r2SCAN run on WMoRuPt [Pmmm], on the lattice of NbMoRuPt finished: mean distance to the nearest neighbour = 2.779 Å, mean distance from the W site to its 12 nearest neighbours = 2.789 Å
r2SCAN run on stannite Cu2HgSnTe4, +2.25% equibiaxial strain in (001), other strain components zero finished: mean distance to the nearest neighbour = 2.685 Å, shortest distance from Sn to its first shell of neighbours = 2.842 Å, longest distance from Sn to its first shell of neighbours = 2.842 Å